DFT results

When TaNb3PN3 [Cm] is calculated with HSE06, the enthalpy of mixing ΔH_mix from the Cm end members TaNb₃P₄ and TaNb₃N₄ is 206.7 meV per atom.